Computed values

zircon-type LuVO4 (space group I41/amd), (100) surface by band alignment (HSE06, as a correction to r²SCAN) -> ΔEc vs cubic SiC (HSE06) 0.10 eV, hole barrier height Φh from cubic-phase SiC (HSE06) 2.26 eV, min(CBO, VBO) vs. cubic SiC (HSE06, most stable face) 0.10 eV
calcio-olivine (C2S), (1 0 0) slab by band alignment (HSE06, as a correction to r²SCAN) -> ΔEc vs cubic SiC (HSE06) 4.76 eV, hole barrier height Φh from cubic-phase SiC (HSE06) -1.06 eV, min(CBO, VBO) vs. cubic SiC (HSE06, most stable face) -1.06 eV
TeO2 (space group P212121), (011) surface, against: SiC by band alignment (HSE06, as a correction to r²SCAN) -> ΔEc vs cubic SiC (HSE06) 1.75 eV, hole barrier height Φh from cubic-phase SiC (HSE06) 0.30 eV, lower of the electron and hole barrier heights from cubic SiC calculated with HSE06 0.30 eV
SnHf3O8 (space group P2, #3), (0 0 1) slab, against: SiC by band alignment (HSE06, as a correction to r²SCAN) -> ΔEc vs cubic SiC (HSE06) 1.52 eV, hole barrier height Φh from cubic-phase SiC (HSE06) 1.77 eV, lower of the electron and hole barrier heights from cubic SiC calculated with HSE06 1.52 eV
BaV2O6 (space group C222), (010) surface, atoms: as cut, against: SiC by band alignment (HSE06, as a correction to r²SCAN) -> ΔEc vs cubic SiC (HSE06) 3.09 eV, hole barrier height Φh from cubic-phase SiC (HSE06) -0.81 eV, lower of the electron and hole barrier heights from cubic SiC calculated with HSE06 -0.81 eV
calcium monoaluminate (space group P2_1/m, #11), (0 1 0) slab by band alignment (HSE06, as a correction to r²SCAN) -> ΔEc vs cubic SiC (HSE06) 4.90 eV, hole barrier height Φh from cubic-phase SiC (HSE06) -0.24 eV, min(CBO, VBO) vs. cubic SiC (HSE06, most stable face) -0.24 eV
AlInO3 (space group C2/m, #12), (1 0 0) slab, against: SiC by band alignment (HSE06, as a correction to r²SCAN) -> ΔEc vs cubic SiC (HSE06) 1.10 eV, hole barrier height Φh from cubic-phase SiC (HSE06) 1.02 eV, min(CBO, VBO) vs. cubic SiC (HSE06, most stable face) 1.02 eV
aluminium tantalate (space group Pbcn, #60), (0 0 1) slab by band alignment (HSE06, as a correction to r²SCAN) -> ΔEc vs cubic SiC (HSE06) 0.40 eV, hole barrier height Φh from cubic-phase SiC (HSE06) 2.36 eV, min(CBO, VBO) vs. cubic SiC (HSE06, most stable face) 0.40 eV